First-principles data

Cl-terminated (-111) surface of monoclinic HfO<sub>2</sub> with 9.2 Cl atoms per nm², reaction Hf* + 4 Cl* + 3 H(Me2amd)(g) → Hf vacancy + HfCl(Me2amd)3(g) + 3 HCl(g) (Me2amd = N,N'-dimethylacetamidinate) at a top Hf atom (originally bonded to 4 O and 3 Cl), simulation cell with a 1.31 nm² cross-section parallel to the surface by RPBE//r²SCAN+rVV10 (remark: r2SCAN+rVV10 missed its lab check on which materials etch; includes the strain of a crowded layer; may include a rearrangement of the surface) => total reaction energy per atom removed -0.81 eV
non-crystalline AlF<sub>3</sub>, reaction Al* + 3 F* + PMe3(g) → Al vacancy + AlF3(PMe3)(g) at a top Al atom (originally bonded to 5 F), simulation cell with a 1.39 nm² cross-section parallel to the surface by HSE06-D3(BJ)//r²SCAN+rVV10 (remark: not checked against measurements; one site of one small amorphous model) => total reaction energy per atom removed 2.26 eV